Simulation summary

With r²SCAN+rVV10, we obtain for ZrO2:Al,W (6.25 and 3.12 cat%, respectively) in the monoclinic P21/c phase (fully relaxed, single Zr29Al2WO64 SQS) a monoclinic angle β of 98.9 ° and a V per cation of 34.70 Å³.
With r²SCAN+rVV10, we obtain for P21/c HfO2 with 3.12% of the cations replaced by Sr, charge-balanced by O vacancies at 1.56% site concentration (fully relaxed, single Hf31SrO63 SQS) a monoclinic angle β of 99.1 ° and a V per cation of 34.50 Å³.
Calculations on monoclinic (P21/c) Hf0.5Zr0.5O2 with Gd on 12.5% of the cation sites, Si on 6.25% of the cation sites and compensating vacancies on 3.12% of the O sites (stress-free, one quasi-random Hf13Zr13Gd4Si2O62 cell) with r²SCAN+rVV10 yield a monoclinic angle β of 100.2 ° and a V per cation of 35.38 Å³.
With r²SCAN+rVV10, we obtain for charge-compensated V-doped monoclinic ZrO2 (P21/c) with V on 12.5% of the metal sites and metal vacancies on 3.12% of the metal sites (fully relaxed, single Zr27V4O64 SQS) a monoclinic angle β of 97.9 ° and a V per cation of 34.78 Å³.
Calculations on HfO2:Lu,Nb (12.5 and 12.5 cat%, respectively) in the monoclinic P21/c phase (fully relaxed, single Hf24Lu4Nb4O64 SQS) with r²SCAN+rVV10 yield a monoclinic angle β of 99.2 ° and a V per cation of 34.35 Å³.
With r²SCAN+rVV10, we obtain for monoclinic (P21/c) Hf0.5Zr0.5O2 with Ti on 25% of the cation sites (stress-free, one quasi-random Hf12Zr12Ti8O64 cell) a monoclinic angle β of 99.2 ° and a V per cation of 33.37 Å³.
With r²SCAN+rVV10, we obtain for monoclinic (P21/c) HfO2 with Zr on 25% of the cation sites, with the dopants filling adjacent cation planes in turn, normal to the polar phase's a axis (stress-free, Hf24Zr8O64 cell) a monoclinic angle β of 99.2 ° and a V per cation of 34.44 Å³.
Calculations on ZrO2:In,Nb (6.25 and 6.25 cat%, respectively) in the monoclinic P21/c phase (fully relaxed, single Zr28In2Nb2O64 SQS) with r²SCAN+rVV10 yield a monoclinic angle β of 99.0 ° and a V per cation of 34.89 Å³.
Calculations on monoclinic (P21/c) HfO2 with Sr on 6.25% of the cation sites and compensating vacancies on 3.12% of the O sites, with the dopants filling adjacent cation planes in turn, normal to the polar phase's c axis (stress-free, Hf30Sr2O62 cell) with r²SCAN+rVV10 yield a monoclinic angle β of 100 ° and a V per cation of 34.68 Å³.
Calculations on P21/c HfO2 with 12.5% of the cations replaced by Sm, charge-balanced by O vacancies at 3.12% site concentration (fully relaxed, single Hf28Sm4O62 SQS) with r²SCAN+rVV10 yield a monoclinic angle β of 98.7 ° and a V per cation of 35.26 Å³.
With r²SCAN+rVV10, we obtain for dual cation-doped m-ZrO2 (P21/c) with Al on 6.25% and Ge on 3.12% of cation sites and charge-compensating vacancies on 1.56% of O sites (fully relaxed, single Zr29Al2GeO63 SQS) a monoclinic angle β of 98.8 ° and a V per cation of 34.62 Å³.
Calculations on monoclinic (P21/c) Hf0.5Zr0.5O2 with Al on 6.25% of the cation sites, compensating vacancies on 1.56% of the O sites and uncompensated vacancies on 1.56% of the O sites (stress-free, one quasi-random Hf15Zr15Al2O62 cell) with r²SCAN+rVV10 yield a monoclinic angle β of 99.1 ° and a V per cation of 34.24 Å³.